Calculated properties

Within BEEF-vdW on rescaled rev-vdW-DF2 geometries, a layer of atomic N on the Ru(10-11) surface (4.5 N atoms/nm²) (remark: the same calculation in rev-vdW-DF2 missed its lab check on pure metals) is found to have a per-N average adsorption energy relative to gaseous NH3 minus 3/2 gaseous H2, negative if exothermic of 0.07 eV.